Simulation summary

Formula, Symmetry, Functional, Remark, Result
YCo2Si2, "I4/mmm, tetragonal", r2SCAN + spin-orbit coupling, not checked against measurements, square of the intraband plasma energy along the a axis 11.9 eV²; squared Drude plasma frequency (ħω_p)² along c 26.0 eV²
B2 PdIn, -, RPBE, not checked against measurements, (ħω_p)² 54.0 eV²
B2 PdCu, -, r²SCAN, not checked against measurements, (ħω_p)² 35.8 eV²
VRh3, "Pm-3m, cubic", GGA-PBEsol, not checked against measurements, (ħω_p)² 31.3 eV²
LuGa3, "Pm-3m, cubic", r2SCAN + spin-orbit coupling, not checked against measurements, (ħω_p)² 55.9 eV²
Ir2P, Fm-3m, GGA-PBEsol, not checked against measurements; the lattice has imaginary phonons at 295 K in one or more functionals, (ħω_p)² 61.2 eV²
HfRh3, Pm-3m, GGA-PBEsol, not checked against measurements, (ħω_p)² 37.1 eV²
HfNi2Si2, I4/mmm, GGA-PBEsol, not checked against measurements, square of the intraband plasma energy along the a axis 22.3 eV²; squared Drude plasma frequency (ħω_p)² along c 42.9 eV²
MgAg2In, "Fm-3m, cubic", GGA-PBEsol, not checked against measurements; the lattice has imaginary phonons at 295 K in one or more functionals, (ħω_p)² 58.4 eV²
Ta2Si, I4/mcm, GGA-PBEsol, not checked against measurements, square of the intraband plasma energy along the a axis 9.80 eV²; squared Drude plasma frequency (ħω_p)² along c 15.5 eV²
B19 MoIr, -, RPBE, not checked against measurements, square of the intraband plasma energy along the a axis 46.4 eV²; b-axis Drude plasma energy squared 47.8 eV²; squared Drude plasma frequency (ħω_p)² along c 39.4 eV²
Y2Rh3Ge, "R-3m, rhombohedral", r²SCAN, not checked against measurements, square of the intraband plasma energy along the a axis 12.1 eV²; squared Drude plasma frequency (ħω_p)² along c 33.1 eV²